Calculations on Cs<sub>2</sub>PoAt<sub>6</sub>(111) (space group Fm-3m) (13.8 Å slab) with r²SCAN+D3(BJ) yield an electron affinity (EA) of 4.18 eV.

With TM, we obtain for RhLiRb<sub>2</sub>Br<sub>6</sub>(10-10) (space group P-3m1) (18.9 Å slab) an electron affinity (EA) of 3.54 eV.

Calculations on Al<sub>3</sub>InAsSb<sub>3</sub>(010) (space group Cm) (8.7 Å slab) with optPBE-vdW yield an electron affinity (EA) of 4.15 eV.

With r²SCAN+rVV10, we obtain for the (110) surface of Rb2NaNiF6 (space group Fm-3m) (5.9 Å film) an electron affinity (EA) of 5.13 eV.